First-principles data

MgHgZnTe₃ (space group #156) by DFT (PBEsol) => single-crystal elastic constant C13 27.68 GPa, single-crystal elastic constant C33 69.90 GPa, single-crystal elastic constant C44 12.68 GPa, Poisson's ratio (Hill) 0.340, longitudinal wave velocity of the polycrystalline aggregate 3.248 km s⁻¹, aggregate shear-wave velocity VS 1.599 km s⁻¹
NbReSi (space group #189), (10-10) slab, 11.8 Å thick layer by CHGNet 0.3.0 (machine-learned potential) => γ_surf 1.3 J m⁻²
stishovite (SiO2) (space group P42/mnm), (001) surface, 4.0 Å film by DFT (PBE) => mean nearest-neighbour distance 1.665 angstrom, film thickness measured between the outermost atomic centers 2.988 angstrom, shortest interatomic distance d_min 1.635 angstrom
Sr2ZrO4 (space group Pbam) by SevenNet-l3i5 (machine-learned potential) => enthalpy of formation -3.1 eV per atom